Calculated properties

Within r2SCAN, a thin (110)-oriented layer of Zr-Al compound Zr2Al3 (t_film ≈ 9 Å, surface ∥ parent {210}_cubic, outermost Al → Zn) is found to have a work function Φ of 3.42 eV.